Computed values

MgFeClBr3, 2D sheet by LAK => largest spin moment on one atom 3.600 μB
InGaAl4N6 (Cm, #8), neutral interstitial H atom (H_i), 36-atom simulation cell by revTPSS => largest spin moment on one atom 0.156 μB
wurtzite magnesium telluride, Mg-site In (In_Mg), substituted fraction x = 1/18 by mBJ => largest spin moment on one atom 0.259 μB
Ruddlesden-Popper Sr2MnO4, neutral Mn-on-Sr antisite defect (Mn_Sr), 28-atom simulation cell by r²SCAN (remark: doubtful: two programs disagree under PBEsol) => largest spin moment on one atom 4.484 μB
fluorite-type europium dichloride by PBE => largest spin moment on one atom 6.835 μB
LMP (I-4, #82) by PBEsol => largest spin moment on one atom 3.957 μB; vs experiment: LiMnPO4 (olivine, Pnma): ordered moment = 5.2 μB (for Mn, neutron diffraction)
Ba2RuSnO6 (Fm-3m) by PBE => largest spin moment on one atom 1.518 μB
Ta3VO10 (Pm), Cl substituting for O (site 3 of 10), 5% Cl by PBE (remark: doubtful) => largest spin moment on one atom 0.760 μB